* Be2RbBO3F2 [R32, rhombohedral], constrained to the CsBe2BO3F2 lattice: PBEsol (remark: without LO-TO splitting) highest phonon wavenumber at q = 0 (without LO–TO splitting) 1277 1/cm
* CdAu3 [Pm-3m, cubic], at 3 GPa: PET-OMAD-S (machine-learned potential) (remark: without LO-TO splitting) highest phonon wavenumber at q = 0 (without LO–TO splitting) 155 1/cm